First-principles data

formula  symmetry  system  method  result
NiGa2S4  P-3m1  at 300 K  r²SCAN+rVV10  lattice thermal conductivity along the a axis within a single 100 nm grain 13 W m-1 K-1; intragrain lattice thermal conductivity along b for a grain size of 100 nm 13 W m-1 K-1; c-axis κph within one 100 nm crystallite 0.82 W m-1 K-1
Ca2Si5N8  Cc  -  r2SCAN meta-GGA  average linear thermal expansion coefficient at 1000 K 4.7 10⁻⁶/K; average linear thermal expansion coefficient at 1300 K 4.9 10⁻⁶/K